Calculated properties

Calculations on GaSeH (P1, triclinic) with G0W0+BSE yield a refractive index at 589 nm including excitonic effects of 2.486.
With r2SCAN, we obtain for cadmium carbodiimide (R-3m, rhombohedral) ((11-20)-plane biaxial strain: +3%) a softest optical mode frequency at q = 0 (negative if unstable) of 142.9 1/cm.